First-principles data

compound  space group  system  functional  E_vac − EF [eV]
Ti3Pd7  P4/mmm  (001) surface  r²SCAN  4.66
LaCu5In  Pnnm  (010) surface  r²SCAN  3.18
cubic Au1 Ir1 Nb6(211) slab  Pm-3, #200  -  r²SCAN  3.97
orthorhombic Si4 Ti5(301) slab  Pnma, #62  -  PBEsol  3.96
orthorhombic Co1 Nd1 Si2(110) slab  Cmcm, #63  no spin  r²SCAN  3.06
rhombohedral C1 N3 Zr4(01-18) slab  R-3m, #166  -  r2SCAN+rVV10  2.46
rhombohedral Ag12 Mg1 Zn6(0001) slab  R-3, #148  -  r²SCAN  4.52
UCoGa  P-62m  (20-21) surface  r²SCAN  3.58
Hf2ZnN  Cmcm  (001) surface  r²SCAN  3.51
rhombohedral As1 S1 Sc2(10-17) slab  R-3m, #166  -  LDA  3.82
tetragonal Al2 Ca1 Ge2(105) slab  I4/mmm, #139  -  r²SCAN  3.58
pyrochlore Tl2Ir2O7(110) slab  -  -  r²SCAN  5.34